Calculated properties

| Formula | Space group | Method | Remark | Excess enthalpy over a mechanical mixture of P3121 BaMgO₂ and P3121 BaCdO₂ [meV per atom] |
|---|---|---|---|---|
| monoclinic barium magnesium cadmium oxide (Ba₃Mg₂CdO₆) | C2, monoclinic | vdW-DF-cx | doubtful: it includes the strain energy of another functional's geometry | -0.481 |